Formula	Symmetry	Case	Method	Remark	Formation energy with the Fermi level at midgap [eV]
Sr₃InRhO₆	R-3c	lithium atom occupying a strontium lattice site (Li_Sr), Δμ at the growth limit of lowest defect ΔHf	r2SCAN with HSE06 band edges	further charges may be stable	0.55
orthorhombic Sr2Si	Pnma	interstitial Li, in the growth that favours it most	r2SCAN with HSE06 band edges	-	0.53
Cu₂Al₂SeS₃	C2	sulfur vacancy (V_S), 4c site (0.25, 0.27, 0.74), most favorable growth conditions for this defect	r2SCAN with HSE06 band edges	further charges may be stable	2.19
wurtzite GaAs	P6₃mc	samarium atom occupying a gallium lattice site (Sm_Ga), Δμ at the growth limit of lowest defect ΔHf	r2SCAN with HSE06 band edges	-	2.46